DFT results

formula; symmetry; system; functional; computed band gap Eg [eV]
tetragonal Ti5Te4; I4/m; +1.6% (100) biaxial strain; vdW-DF; 0.00